the tetragonal ZrHfCN(1 0 0) surface (I-4m2) (9.2 Å thin film) was studied in DFT-PBEsol, where its work function equals 3.11 eV.
Within DFT-r2SCAN, Ni on the Au site (NiAu) in tetragonal intermetallic MnPd9Au2 (P4/mmm) (1-in-8 replacement) is found to have a density of states within about 0.4 eV of the Fermi level of 0.892 states/eV per atom, a spin polarisation near the Fermi level of -19.97 %, a net spin moment of the cell of 27.38 μB and a largest spin moment on one atom of 4.268 μB.
Within BEEF-vdW, orthorhombic Cu2SiSeTe2 (Cmc21) (remark: doubtful: it includes the strain energy of another functional's geometry) is found to have a formation energy of -0.09 eV per atom.
Within DFT-HSE06, the trigonal intermetallic CoAu2AgIn(11-20) surface (P3m1) (6.5 Å thin film) is found to have a density of states within about 0.2 eV of the Fermi level of 0.308 states/eV per atom, a spin polarisation near the Fermi level of -5.02 % and a largest spin moment on one atom of 2.061 μB.
Within TM, the neutral C interstitial (C_i) in orthorhombic intermetallic NiAg2Cu5 (Pmmm) (32-atom supercell) is found to have a density of states within about 0.4 eV of the Fermi level of 0.375 states/eV per atom.
Within HISS, a (0 1 0) slab of orthorhombic strontium calcium indium germanide (SrCa2In2Ge) (Cmcm) (17.5 Å thin film) is found to have a work function of 2.78 eV.
Within DFT-HSE06, a neutral Mg self-interstitial (Mg_i) in triclinic intermetallic BaMg9Al3 (P-1) (26-atom supercell) is found to have a density of states within about 0.4 eV of the Fermi level of 0.328 states/eV per atom.
the AuCu3-type Sn3Y(1 1 1) surface (Pm-3m) (5.4 Å thin film) was studied in CHGNet 0.3.0 (machine-learned potential), where its surface energy equals 0.34 J/m².